Simulation summary

| Formula | Case | Method | Remark | Result |
|---|---|---|---|---|
| noncrystalline Ta2O5 surface with 4.7 OH per 100 Å² | etch step *Ta + *OH + HF(g) + HF(g) → *Ta-F + HF(g) + H2O(g) (HF turning OH into H2O, with a second HF as the proton's relay), at a site with one Ta that starts bonded to O at 1.88, O at 1.89, O at 1.90, O at 1.91 and O at 2.05 Å, 1.27 nm² cell | r²SCAN+rVV10 | one patch of a glass that a learned potential made; the surface is metastable, as it has a lower form | highest occupied eigenvalue of the reacted slab, referenced to the vacuum level, with no gas-phase products present -7.05 eV; vacuum-referenced energy of the slab's lowest unoccupied state after reaction and desorption of any volatile product -3.33 eV; Δμ per cell along the outward normal (final minus initial surface, any gaseous product removed) -0.29 e Å |
| F/NH-terminated β-Si3N4(0001) (6.0 F/nm², 6.0 NH/nm²) | etch step (*N)SiF3 + HF(g) → *NH + SiF4(g) (HF breaking the last Si-N back bond; once the site has reacted with 2 HF), simulation cell of 1.50 nm² | r²SCAN+rVV10 | one edge is a state of the slab's back | energy of the highest occupied state of the initial slab, referenced to vacuum -6.38 eV; position of the slab's lowest empty level prior to reaction, with the vacuum level set to zero -1.76 eV; highest occupied eigenvalue of the reacted slab, referenced to the vacuum level, with no gas-phase products present -6.08 eV; vacuum-referenced energy of the slab's lowest unoccupied state after reaction and desorption of any volatile product -1.47 eV |